DFT results

At the r2SCAN meta-GGA level, the (100) Nb3Al2C surface (P4_132) (outermost layer half a layer of NbC, subsurface Al) shows a work function of 3.9 eV.

According to r2SCAN meta-GGA, the (10-14) surface of LaNiCuAl (R3m) (ending in Ni over LaAl) has a work function of 2.8 eV.

At the r2SCAN meta-GGA level, the (010) CaPtP surface (Pmc2_1) (outermost layer P, subsurface Ca) shows a work function of 4.1 eV.

At the r2SCAN meta-GGA level, the (0001) Zr6CO surface (R32) (outermost layer 3 Zr, subsurface C, 3 Zr and C) shows a work function of 4.2 eV.

According to r2SCAN meta-GGA, the (0001) La2Pd4InGa surface (P-3m1) (outermost layer La, subsurface Pd and Ga) has a work function of 2.5 eV.

At the r2SCAN meta-GGA level, the (111) YPdPt2 surface (P4/mmm) (outermost layer YPdPt2, subsurface YPdPt2) shows a work function of 4.2 eV.

According to r2SCAN meta-GGA, the (001) Ba2Cu3O4Cl2 surface (I4/mmm) (outermost layer half a layer of Cl, subsurface Ba) has a work function of 5.0 eV.

According to r2SCAN+rVV10, the (110) In4Sb3Se surface (I-42m) (outermost layer In2Sb2, subsurface In2SbSe) has a work function of 4.1 eV.

At the r2SCAN meta-GGA level, the (210) ScHf3N4 surface (Pm-3m) (outermost layer ScHfN2, subsurface Hf2N2) shows a work function of 2.4 eV.

According to r2SCAN+rVV10, the (11-20) LiBa3N surface (P6_3/mmc) (outermost layer Ba, subsurface LiBaN) has a work function of 2.7 eV.

At the r2SCAN meta-GGA level, the (010) TbPt2Si surface (Pnma) (outermost layer Pt, subsurface TbSi) shows a work function of 4.3 eV.

At the r2SCAN meta-GGA level, the (010) orthorhombic Ag3Sn surface (outermost layer AgSn, subsurface 2 Ag) shows a work function of 4.3 eV.

According to r2SCAN meta-GGA, the (0001) surface of η-MgZn2 (P63/mmc) (ending in Mg over Zn) has a work function of 4.0 eV.

At the r2SCAN meta-GGA level, the (100) ErAuAl surface (Pnma) (outermost layer Er, subsurface Al) shows a work function of 2.7 eV.

At the r2SCAN+rVV10 level, the (001) surface of CuHg2InSe4 (Cm) (ending in half a plane of Cu over Hg) shows a work function of 3.8 eV.

At the r2SCAN meta-GGA level, the (103) BaFeNiAs2 surface (I-4m2) (outermost layer Ni, subsurface As) shows a work function of 3.7 eV.

At the r2SCAN meta-GGA level, a (010)-oriented surface of FeGe (iron monogermanide) (C2/m) (outermost layer FeGe, subsurface FeGe) shows a work function of 4.8 eV.

According to r2SCAN meta-GGA, the (100) BaNb8O14 surface (Pbam) (outermost layer 3 O, subsurface O) has a work function of 5.1 eV.

At the r2SCAN meta-GGA level, the (100) surface of Ba4CaMg (P4/mmm) (ending in Ba2Ca over Ba2Mg) shows a work function of 2.6 eV.

According to r2SCAN meta-GGA, the (110) Mg6Pd surface (Cmcm) (outermost layer Mg, subsurface 2 Mg) has a work function of 3.6 eV.

According to r2SCAN meta-GGA, the (011) Y3Ag2Zn9 surface (Immm) (outermost layer Zn, subsurface Zn and YAgZn) has a work function of 4.1 eV.

At the r2SCAN meta-GGA level, the (110) surface of antiperovskite Ti3InC (Pm-3m) (ending in half a plane of Ti over TiInC) shows a work function of 3.6 eV.

According to r2SCAN meta-GGA, the (0001) surface of NiPdP (P-62m) (ending in Ni3P2 over Pd3P) has a work function of 5.3 eV.

According to r2SCAN meta-GGA, a (10-11)-oriented surface of PdTe (palladium monotelluride) (R3m) (outermost layer 2 Te, subsurface 2 Pd) has a work function of 4.9 eV.

According to r2SCAN meta-GGA, the (0001) Ru7B3 surface (P6_3mc) (outermost layer 4 Ru, subsurface 3 Ru) has a work function of 4.7 eV.

At the r2SCAN meta-GGA level, the (111) surface of NdFe4Sb12 (Im-3) (ending in NdSb3 (out of NdSb6) over 3 Sb) shows a work function of 4.3 eV.

At the r2SCAN meta-GGA level, the (11-20) ZrCo3B2 surface (R-3m) (outermost layer B, subsurface 2 B) shows a work function of 5.3 eV.

According to r2SCAN meta-GGA, the (011) surface of Mg5In6Sn (Immm) (ending in Sn over In) has a work function of 4.1 eV.

At the r2SCAN meta-GGA level, the (111) Ba2SmReO6 surface (Fm-3m) (outermost layer Ba, subsurface 3 O) shows a work function of 2.3 eV.

According to r2SCAN meta-GGA, the (001) surface of FeCoP (Pnma) (ending in Fe over P) has a work function of 4.5 eV.

According to r2SCAN meta-GGA, the (10-11) surface of Mn3Ni (P63/mmc) (ending in 2 Mn over 2 Mn) has a work function of 3.5 eV.

According to r2SCAN meta-GGA, the (100) Cu2IrO5 surface (C2/c) (outermost layer O, subsurface Cu) has a work function of 6.1 eV.